Calculated properties

With HISS, we obtain for a (110)-oriented surface of Sc₅Ag₄Zn [P4/mmm] (9.5 Å thick) a D(E) averaged from about 0.2 eV below to about 0.2 eV above EF of 0.692 states/eV per atom.
Calculations on a (110)-oriented surface of ScHfRuCo [F-43m] (4.4 Å thick) with HISS+SOC yield a D(E) averaged from about 0.2 eV below to about 0.2 eV above EF of 0.502 states/eV per atom.
Calculations on a (110)-oriented surface of MgInSnBi [P4mm] (9.7 Å thick) with r²SCAN (remark: doubtful) yield a D(E) averaged from about 0.2 eV below to about 0.2 eV above EF of 0.349 states/eV per atom.
Calculations on the (110) surface of LaCoPdP2 [P4/nmm] (4.1 Å film) with LDA yield a D(E) averaged from about 0.2 eV below to about 0.2 eV above EF of 0.492 states/eV per atom.
Calculations on a (001)-oriented surface of Pt₂Cu [Pnma] (8.1 Å thick) with r²SCAN yield a D(E) averaged from about 0.2 eV below to about 0.2 eV above EF of 0.954 states/eV per atom.
Calculations on a (100)-oriented surface of MnNi₃ [I4/mmm] (7.0 Å thick) with HSE06 yield a D(E) averaged from about 0.2 eV below to about 0.2 eV above EF of 0.230 states/eV per atom, a spin polarisation in the vicinity of the Fermi level of -12.66 % and a largest on-site spin moment of 4.191 Bohr magnetons.
With HSE06+D3(BJ), we obtain for PdSnSe₃ [P2₁/m] a D(E) averaged from about 0.2 eV below to about 0.2 eV above EF of 0.288 states/eV per atom.
With PBEsol, we obtain for Hf2MoSi2 [P4/mbm] a D(E) averaged from about 0.2 eV below to about 0.2 eV above EF of 0.316 states/eV per atom, a Hill-averaged shear modulus GH of 120.9 GPa, a polycrystalline Young's modulus (Hill) of 298.2 GPa, an elastic modulus C11 of 339.6 GPa, an elastic modulus C12 of 132.8 GPa and an elastic modulus C13 of 116.4 GPa.
With LDA, we obtain for a (110)-oriented surface of Ge₅Te₆ [C2/m] (17.5 Å thick) (remark: doubtful: the cells may differ in a second way, such as a distortion that only some of them made, so their differences needn't come from the stated change) a D(E) averaged from about 0.2 eV below to about 0.2 eV above EF of 0.380 states/eV per atom.
With r²SCAN, we obtain for a slab model of the (001) surface of Fe₄Al₃ (~10 Å thick ({100} of the parent cubic lattice), outermost Al replaced by Si) a D(E) averaged from about 0.2 eV below to about 0.2 eV above EF of 0.504 states/eV per atom, a spin polarisation in the vicinity of the Fermi level of -15.11 % and a largest on-site spin moment of 2.557 Bohr magnetons.
Calculations on a (110)-oriented surface of MoRu₂Si [P4/mmm] (4.0 Å thick) with PBEsol yield a D(E) averaged from about 0.2 eV below to about 0.2 eV above EF of 1.110 states/eV per atom.
With r²SCAN, we obtain for a (11-20)-oriented surface of Pt₂NiGe₄ [R-3m] (3.9 Å thick) a D(E) averaged from about 0.2 eV below to about 0.2 eV above EF of 0.582 states/eV per atom.
With BEEF-vdW, we obtain for a (001)-oriented surface of TaNbGe [Pnma] (16.9 Å thick) a D(E) averaged from about 0.2 eV below to about 0.2 eV above EF of 0.518 states/eV per atom.
With HSE06, we obtain for LaCoZn [P-62m] a D(E) averaged from about 0.2 eV below to about 0.2 eV above EF of 0.458 states/eV per atom.
Calculations on CrTiSiN [R3m] with GAM yield a D(E) averaged from about 0.2 eV below to about 0.2 eV above EF of 0.606 states/eV per atom, a mean Fermi velocity ⟨vF⟩ of 3.118 10⁵ m/s, a spin polarisation in the vicinity of the Fermi level of -10.42 % and a largest on-site spin moment of 2.234 Bohr magnetons.
With PBEsol, we obtain for TaW6 [I4/mmm] a D(E) averaged from about 0.2 eV below to about 0.2 eV above EF of 0.349 states/eV per atom, a Hill-averaged shear modulus GH of 143.1 GPa, a polycrystalline Young's modulus (Hill) of 371.3 GPa, an elastic modulus C11 of 519.3 GPa, an elastic modulus C12 of 196.0 GPa and an elastic modulus C13 of 201.0 GPa.